Task: estimate the DFT (r2SCAN) result for a substitutional Ni impurity (Ni_Mn) (site 1 of 2) in hexagonal Mn [#194] (4.17% Ni-doped).
Answer: unit-cell parameter a 2.458 Å, c-axis lattice parameter 11.95 Å, mean dopant-site bond length (CN = 12) 2.452 Å and volumetric strain based on volume per atom -0.081 %